Simulation summary

Formula & Space group & Method & Formation energy [eV per atom] \\
\hline
CsBe$_{2}$Al$_{7}$V$_{2}$O$_{18}$ & R$\bar{3}$m & r2SCAN meta-GGA & -3.01 \\